compound; space group; method; remark; ΔE_f [eV per atom]
KCuMnCl6; P312, No. 149; DFT (PBEsol); doubtful; -1.07
Zr2SiC; P63/mmc, No. 194; r2SCAN meta-GGA; -; -0.87